DFT results

crystal	space group	method	remark	v_L (polycrystal) [km/s]	isotropic aggregate V_S [km/s]	Debye temperature from elastic wave velocities [K]
Hf₂ZrGa₃Al₆	Fmmm	PBEsol	-	5.864	3.622	462.9
HfVGa	Imma	PBEsol	-	5.004	2.809	369.0
MgIn2	Cmmm	PBEsol	-	3.148	1.347	158.3
Cs₄Au₂SbP	Amm2	PBEsol	-	1.988	0.938	94.34
In2Al2PSb2As	Pmm2	MACE-MPA-0 (machine-learned potential)	-	4.353	2.286	249.2
PtAlSi	F-43m	PET-MAD-S 1.6 (machine-learned potential)	-	5.037	2.320	306.4
Cs₂Pb₂BrCl₅	Cm	PBEsol	-	2.521	1.272	131.4
ScRh₃C	Pm3̄m	r2SCAN	-	6.292	3.224	451.2
ZrCu2Sn	Fm-3m	PET-MAD-S 1.6 (machine-learned potential)	-	4.255	1.747	231.5
Rb₄IBr₃F₄	Amm2	HISS	-	2.643	1.282	141.2
In2Ga2SbAs3	C2	PBEsol	-	4.203	2.349	260.4
Co₂Al₂PbSi	Imma	PBEsol	-	5.232	2.958	395.4
Ca₃GaN	Pm3̄m	SevenNet-l3i5 (machine-learned potential)	-	5.838	3.441	398.4
SrCa2Zr3N6	C2/m	PBEsol	-	7.892	4.804	664.5
MgTaIrZn	F4̄3m	SevenNet-0 (machine-learned potential)	-	3.998	1.329	178.3
Cu₂Ni₂AgAuIn₄	Cm	PBEsol	-	4.089	2.005	260.2
YTi₂Al₉	P3̄m1	PBEsol	-	7.285	4.356	563.9
InGaAlP₃	Cmc2₁	PBEsol	-	5.876	3.261	386.8
SrAu2	Fd-3m	PET-MAD-S 1.6 (machine-learned potential)	-	2.720	1.077	128.0
Nb₂Ir₃Pt₃	Fmmm	PBEsol	-	5.321	2.940	395.5
Ca₄Si₂SeS₇	Pm	PBEsol	-	4.887	2.634	310.7
Zr2Zn2AlIn3	Fmmm	HSE06	-	4.972	2.939	361.5
Rb₂LiLuF₆	Fm3̄m	PET-MAD-S 1.6 (machine-learned potential)	-	3.847	2.101	282.6
Ti₂TaMoNb₂C₆	C2	PBEsol	doubtful: it relaxed to a cell whose proportions differ from the given one's by over 8%	8.516	5.111	769.1
InAl2Ga4P4Sb3	Cm	PET-OMat-S+D3(BJ) (machine-learned potential)	-	4.857	2.721	311.9
Ta₂WIr	Fm3̄m	SevenNet-l3i5 (machine-learned potential)	-	4.198	1.505	199.6
Hf3ZrC	Pm-3m	PET-OMAD-S (machine-learned potential)	-	4.406	2.420	303.6
Ta₂Co₃Ru₃	Fmmm	PBEsol	-	5.910	3.187	450.1
ZnZrRuRh	F4̄3m	PET-OMat-S (machine-learned potential)	-	5.061	2.481	331.8
CsVS₂	C2/c	PBEsol	-	3.035	1.622	175.9
Cs₂HgSe	Fm3̄m	SevenNet-0 (machine-learned potential)	-	2.112	1.133	109.7
ZnSbTe	Pmn2₁	PBEsol	-	3.300	1.547	176.0